| Formula | Space group | Method | Result | lab value |
|---|---|---|---|---|
| IrZn2Ge | P63/mmc | HSE06 | formation energy per atom -0.35 eV atom⁻¹ | - |
| O1 Ra2 S1 | Imm2 | r2SCAN+D4 | E_mix (ref. RaO and RaS, both P63/mmc) 102.0 meV/atom | - |
| O4 Si1 Zn2 | Pbam | vdW-DF2 | mh* (harmonic average over directions) 1.256 mₑ | - |
| Mn2W | I4/mmm | r2SCAN | atomic volume 14.1 Å3/atom | - |
| Cd1 Hg1 Te4 Zn2 | Pm | revPBE0 | theoretical band-gap energy 1.89 eV | - |
| Ca1 O4 Se1 | I4₁/amd | r2SCAN | theoretical direct band gap 4.503 eV | - |
| B1 SrO | - | AFQMC | bulk modulus K 97 GPa | bulk modulus 87.3 GPa (298 K, adiabatic) |
| Ca6SiGeO2 | Imm2 | HSE06 | highest zone-center phonon frequency of the computed cell 384.9 1/cm; E_mix (ref. Ca₃SiO and Ca₃GeO, both Imma) 0.071 meV/atom | - |